formula	space group	case	method	remark	total magnetization of the cell [μ_B]	maximum site-projected spin moment [μ_B]
antifluorite Mg2C	-	manganese incorporated on the magnesium sublattice (Mn_Mg), 1 of 32 replaced	DFT-LDA	-	5.001	3.720
orthorhombic ordered In0.2Ga0.8N	Imm2, #44	silicon incorporated on the nitrogen sublattice (Si_N) (next to 2 Ga and 2 In), 1 of 15 replaced	vdW-DF-cx	doubtful	0.134	0.042